Relaxed structures from a DFT study of CaO (Fm-3m); in tension along [110]

They can include metastable forms, forms that only their symmetry keeps from distorting, and reference structures, such as a clean host or a free molecule. Many lattices were held, and may come from another functional.

The crystal (CaO), relaxed in r2SCAN with its tensile strain held at 1% and its other strains free:
{"group": "Immm", "cell": {"a": 3.38, "b": 3.422, "c": 4.782}, "sites": [["Ca", "2a", 0, 0, 0], ["O", "2c", 0, 0, 0.5]]}

The crystal (CaO), relaxed in r2SCAN with its tensile strain held at 2.5% and its other strains free:
{"group": "Immm", "cell": {"a": 3.37, "b": 3.473, "c": 4.767}, "sites": [["Ca", "2a", 0, 0, 0], ["O", "2c", 0, 0, 0.5]]}

The crystal (CaO), relaxed in r2SCAN with its tensile strain held at 5% and its other strains free:
{"group": "Immm", "cell": {"a": 3.356, "b": 3.558, "c": 4.738}, "sites": [["Ca", "2a", 0, 0, 0], ["O", "2c", 0, 0, 0.5]]}

The crystal (CaO), relaxed in r2SCAN with its tensile strain held at 7.5% and its other strains free:
{"group": "Immm", "cell": {"a": 3.346, "b": 3.642, "c": 4.71}, "sites": [["Ca", "2a", 0, 0, 0], ["O", "2c", 0, 0, 0.5]]}

The crystal (CaO), relaxed in r2SCAN with its tensile strain held at 10% and its other strains free:
{"group": "Immm", "cell": {"a": 3.339, "b": 3.727, "c": 4.68}, "sites": [["Ca", "2a", 0, 0, 0], ["O", "2c", 0, 0, 0.5]]}

The crystal (CaO), relaxed in r2SCAN with its tensile strain held at 12.5% and its other strains free:
{"group": "Immm", "cell": {"a": 3.337, "b": 3.812, "c": 4.651}, "sites": [["Ca", "2a", 0, 0, 0], ["O", "2c", 0, 0, 0.5]]}

The crystal (CaO), relaxed in r2SCAN with its tensile strain held at 15% and its other strains free:
{"group": "Immm", "cell": {"a": 3.337, "b": 3.896, "c": 4.623}, "sites": [["Ca", "2a", 0, 0, 0], ["O", "2c", 0, 0, 0.5]]}

The crystal (CaO), relaxed in r2SCAN with its tensile strain held at 17.5% and its other strains free:
{"group": "Immm", "cell": {"a": 3.34, "b": 3.981, "c": 4.595}, "sites": [["Ca", "2a", 0, 0, 0], ["O", "2c", 0, 0, 0.5]]}

The crystal (CaO), relaxed in r2SCAN with its tensile strain held at 20% and its other strains free:
{"group": "Immm", "cell": {"a": 3.346, "b": 4.066, "c": 4.569}, "sites": [["Ca", "2a", 0, 0, 0], ["O", "2c", 0, 0, 0.5]]}

The crystal (CaO), relaxed in r2SCAN with its tensile strain held at 22.5% and its other strains free:
{"group": "Immm", "cell": {"a": 3.355, "b": 4.151, "c": 4.542}, "sites": [["Ca", "2a", 0, 0, 0], ["O", "2c", 0, 0, 0.5]]}

The crystal (CaO), relaxed in r2SCAN with its tensile strain held at 25% and its other strains free:
{"group": "Immm", "cell": {"a": 3.365, "b": 4.235, "c": 4.522}, "sites": [["Ca", "2a", 0, 0, 0], ["O", "2c", 0, 0, 0.5]]}

The crystal (CaO), relaxed in r2SCAN with its tensile strain held at 27.5% and its other strains free:
{"group": "Immm", "cell": {"a": 3.378, "b": 4.32, "c": 4.497}, "sites": [["Ca", "2a", 0, 0, 0], ["O", "2c", 0, 0, 0.5]]}

The crystal (CaO), relaxed in r2SCAN with its tensile strain held at 32.5% and its other strains free:
{"group": "Immm", "cell": {"a": 3.41, "b": 4.455, "c": 4.489}, "sites": [["Ca", "2a", 0, 0, 0], ["O", "2d", 0, 0.5, 0]]}

The crystal (CaO), relaxed in r2SCAN with its tensile strain held at 35% and its other strains free:
{"group": "Immm", "cell": {"a": 3.427, "b": 4.438, "c": 4.574}, "sites": [["Ca", "2a", 0, 0, 0], ["O", "2d", 0, 0.5, 0]]}

The crystal (CaO), relaxed in r2SCAN with its tensile strain held at 37.5% and its other strains free:
{"group": "Immm", "cell": {"a": 3.447, "b": 4.42, "c": 4.659}, "sites": [["Ca", "2a", 0, 0, 0], ["O", "2d", 0, 0.5, 0]]}

The crystal (CaO), relaxed in r2SCAN with its tensile strain held at 30% and its other strains free:
{"group": "Immm", "cell": {"a": 3.393, "b": 4.405, "c": 4.476}, "sites": [["Ca", "2a", 0, 0, 0], ["O", "2c", 0, 0, 0.5]]}

The crystal (CaO), relaxed in PBEsol with its tensile strain held at 1% and its other strains free:
{"group": "Immm", "cell": {"a": 3.361, "b": 3.402, "c": 4.755}, "sites": [["Ca", "2a", 0, 0, 0], ["O", "2c", 0, 0, 0.5]]}

The crystal (CaO), relaxed in PBEsol with its tensile strain held at 2.5% and its other strains free:
{"group": "Immm", "cell": {"a": 3.35, "b": 3.453, "c": 4.74}, "sites": [["Ca", "2a", 0, 0, 0], ["O", "2c", 0, 0, 0.5]]}

The crystal (CaO), relaxed in PBEsol with its tensile strain held at 5% and its other strains free:
{"group": "Immm", "cell": {"a": 3.336, "b": 3.537, "c": 4.711}, "sites": [["Ca", "2a", 0, 0, 0], ["O", "2c", 0, 0, 0.5]]}

The crystal (CaO), relaxed in PBEsol with its tensile strain held at 7.5% and its other strains free:
{"group": "Immm", "cell": {"a": 3.325, "b": 3.621, "c": 4.684}, "sites": [["Ca", "2a", 0, 0, 0], ["O", "2c", 0, 0, 0.5]]}

The crystal (CaO), relaxed in PBEsol with its tensile strain held at 10% and its other strains free:
{"group": "Immm", "cell": {"a": 3.318, "b": 3.706, "c": 4.654}, "sites": [["Ca", "2a", 0, 0, 0], ["O", "2c", 0, 0, 0.5]]}

The crystal (CaO), relaxed in PBEsol with its tensile strain held at 12.5% and its other strains free:
{"group": "Immm", "cell": {"a": 3.315, "b": 3.79, "c": 4.626}, "sites": [["Ca", "2a", 0, 0, 0], ["O", "2c", 0, 0, 0.5]]}

The crystal (CaO), relaxed in PBEsol with its tensile strain held at 15% and its other strains free:
{"group": "Immm", "cell": {"a": 3.316, "b": 3.874, "c": 4.597}, "sites": [["Ca", "2a", 0, 0, 0], ["O", "2c", 0, 0, 0.5]]}

The crystal (CaO), relaxed in PBEsol with its tensile strain held at 17.5% and its other strains free:
{"group": "Immm", "cell": {"a": 3.318, "b": 3.958, "c": 4.572}, "sites": [["Ca", "2a", 0, 0, 0], ["O", "2c", 0, 0, 0.5]]}

The crystal (CaO), relaxed in PBEsol with its tensile strain held at 20% and its other strains free:
{"group": "Immm", "cell": {"a": 3.324, "b": 4.043, "c": 4.547}, "sites": [["Ca", "2a", 0, 0, 0], ["O", "2c", 0, 0, 0.5]]}

The crystal (CaO), relaxed in PBEsol with its tensile strain held at 22.5% and its other strains free:
{"group": "Immm", "cell": {"a": 3.333, "b": 4.127, "c": 4.522}, "sites": [["Ca", "2a", 0, 0, 0], ["O", "2c", 0, 0, 0.5]]}

The crystal (CaO), relaxed in PBEsol with its tensile strain held at 25% and its other strains free:
{"group": "Immm", "cell": {"a": 3.345, "b": 4.211, "c": 4.495}, "sites": [["Ca", "2a", 0, 0, 0], ["O", "2c", 0, 0, 0.5]]}

The crystal (CaO), relaxed in PBEsol with its tensile strain held at 32.5% and its other strains free:
{"group": "Immm", "cell": {"a": 3.388, "b": 4.437, "c": 4.464}, "sites": [["Ca", "2a", 0, 0, 0], ["O", "2d", 0, 0.5, 0]]}

The crystal (CaO), relaxed in PBEsol with its tensile strain held at 35% and its other strains free:
{"group": "Immm", "cell": {"a": 3.407, "b": 4.413, "c": 4.548}, "sites": [["Ca", "2a", 0, 0, 0], ["O", "2d", 0, 0.5, 0]]}

The crystal (CaO), relaxed in PBEsol with its tensile strain held at 27.5% and its other strains free:
{"group": "Immm", "cell": {"a": 3.357, "b": 4.295, "c": 4.475}, "sites": [["Ca", "2a", 0, 0, 0], ["O", "2c", 0, 0, 0.5]]}

The crystal (CaO), relaxed in PBEsol with its tensile strain held at 30% and its other strains free:
{"group": "Immm", "cell": {"a": 3.371, "b": 4.379, "c": 4.454}, "sites": [["Ca", "2a", 0, 0, 0], ["O", "2c", 0, 0, 0.5]]}

The crystal (CaO), relaxed in RPBE with its tensile strain held at 1% and its other strains free:
{"group": "Immm", "cell": {"a": 3.45, "b": 3.489, "c": 4.874}, "sites": [["Ca", "2a", 0, 0, 0], ["O", "2c", 0, 0, 0.5]]}

The crystal (CaO), relaxed in RPBE with its tensile strain held at 2.5% and its other strains free:
{"group": "Immm", "cell": {"a": 3.445, "b": 3.541, "c": 4.852}, "sites": [["Ca", "2a", 0, 0, 0], ["O", "2c", 0, 0, 0.5]]}

The crystal (CaO), relaxed in RPBE with its tensile strain held at 5% and its other strains free:
{"group": "Immm", "cell": {"a": 3.44, "b": 3.628, "c": 4.815}, "sites": [["Ca", "2a", 0, 0, 0], ["O", "2c", 0, 0, 0.5]]}

The crystal (CaO), relaxed in RPBE with its tensile strain held at 7.5% and its other strains free:
{"group": "Immm", "cell": {"a": 3.438, "b": 3.714, "c": 4.78}, "sites": [["Ca", "2a", 0, 0, 0], ["O", "2c", 0, 0, 0.5]]}

The crystal (CaO), relaxed in RPBE with its tensile strain held at 10% and its other strains free:
{"group": "Immm", "cell": {"a": 3.44, "b": 3.8, "c": 4.744}, "sites": [["Ca", "2a", 0, 0, 0], ["O", "2c", 0, 0, 0.5]]}

The crystal (CaO), relaxed in RPBE with its tensile strain held at 12.5% and its other strains free:
{"group": "Immm", "cell": {"a": 3.445, "b": 3.887, "c": 4.71}, "sites": [["Ca", "2a", 0, 0, 0], ["O", "2c", 0, 0, 0.5]]}

The crystal (CaO), relaxed in RPBE with its tensile strain held at 15% and its other strains free:
{"group": "Immm", "cell": {"a": 3.454, "b": 3.973, "c": 4.676}, "sites": [["Ca", "2a", 0, 0, 0], ["O", "2c", 0, 0, 0.5]]}

The crystal (CaO), relaxed in RPBE with its tensile strain held at 17.5% and its other strains free:
{"group": "Immm", "cell": {"a": 3.464, "b": 4.059, "c": 4.647}, "sites": [["Ca", "2a", 0, 0, 0], ["O", "2c", 0, 0, 0.5]]}

The crystal (CaO), relaxed in RPBE with its tensile strain held at 20% and its other strains free:
{"group": "Immm", "cell": {"a": 3.477, "b": 4.146, "c": 4.621}, "sites": [["Ca", "2a", 0, 0, 0], ["O", "2c", 0, 0, 0.5]]}

The crystal (CaO), relaxed in RPBE with its tensile strain held at 22.5% and its other strains free:
{"group": "Immm", "cell": {"a": 3.492, "b": 4.232, "c": 4.592}, "sites": [["Ca", "2a", 0, 0, 0], ["O", "2c", 0, 0, 0.5]]}

The crystal (CaO), relaxed in RPBE with its tensile strain held at 25% and its other strains free:
{"group": "Immm", "cell": {"a": 3.511, "b": 4.319, "c": 4.561}, "sites": [["Ca", "2a", 0, 0, 0], ["O", "2c", 0, 0, 0.5]]}

The crystal (CaO), relaxed in RPBE with its tensile strain held at 30% and its other strains free:
{"group": "Immm", "cell": {"a": 3.551, "b": 4.491, "c": 4.515}, "sites": [["Ca", "2a", 0, 0, 0], ["O", "2c", 0, 0, 0.5]]}

The crystal (CaO), relaxed in RPBE with its tensile strain held at 32.5% and its other strains free:
{"group": "Immm", "cell": {"a": 3.572, "b": 4.499, "c": 4.578}, "sites": [["Ca", "2a", 0, 0, 0], ["O", "2d", 0, 0.5, 0]]}

The crystal (CaO), relaxed in RPBE with its tensile strain held at 35% and its other strains free:
{"group": "Immm", "cell": {"a": 3.595, "b": 4.479, "c": 4.664}, "sites": [["Ca", "2a", 0, 0, 0], ["O", "2d", 0, 0.5, 0]]}

The crystal (CaO), relaxed in RPBE with its tensile strain held at 27.5% and its other strains free:
{"group": "Immm", "cell": {"a": 3.529, "b": 4.405, "c": 4.539}, "sites": [["Ca", "2a", 0, 0, 0], ["O", "2c", 0, 0, 0.5]]}
